Simulation summary

According to GGA-PBEsol, the magnesium copper tin selenide MgCu2SnSe4 (P-42m) (remark: doubtful: the average over energy may be far from the value at the Fermi level itself, and can even change the other way) has a D(E) averaged from about 0.4 eV below to about 0.4 eV above E_F of 0.213 states/eV per atom.

At the HSE level, a neutral Ti-on-In antisite in Ti6InBi (Pm-3) (32-atom cell) shows a D(E) averaged from about 0.4 eV below to about 0.4 eV above E_F of 0.933 states/eV per atom.

According to SOGGA, Co2CuAl3 (P4/mmm) has a D(E) averaged from about 0.2 eV below to about 0.2 eV above E_F of 0.399 states/eV per atom.

At the LDA level, the (001) surface plane of LaGa3 intermetallic (C2/m) (13.9 Å film) shows a calculated E_gap of 0.00 eV.